Simulation summary

r2SCAN shifted to the HSE06 gap + SOC run on PbFCl-type PbIF finished: RI (long-wavelength limit) = 2.43, optical permittivity ε_opt = 5.89, real refractive index (589 nm) = 2.63, optical birefringence (λ → ∞) = 0.322, birefringence at 589 nm = 0.435, photon energy at which the direct absorption coefficient reaches 1 μm⁻¹ = 2.86 eV
r2SCAN shifted to the HSE06 gap run on Li₂YNpF₈ (I-4, #82) finished: RI (long-wavelength limit) = 1.52, optical permittivity ε_opt = 2.30, real refractive index (589 nm) = 1.53, optical birefringence (λ → ∞) = 0.022, birefringence at 589 nm = 0.024, Abbe value = 74
r2SCAN+U shifted to the HSE06 gap run on BiFe₂GaO₆ (C2/c, #15) finished: RI (long-wavelength limit) = 2.13, optical permittivity ε_opt = 4.52, real refractive index (589 nm) = 2.21, optical birefringence (λ → ∞) = 0.130, birefringence at 589 nm = 0.133, Abbe value = 17
r2SCAN shifted to the HSE06 gap run on K₆O(SO₄)₂ (Fm-3m, #225) finished: RI (long-wavelength limit) = 1.53, optical permittivity ε_opt = 2.34, real refractive index (589 nm) = 1.55, Abbe value = 36, photon energy at which the direct absorption coefficient reaches 1 μm⁻¹ = 3.81 eV, theoretical energy difference ΔE (absorption onset minus band gap) = 0.05 eV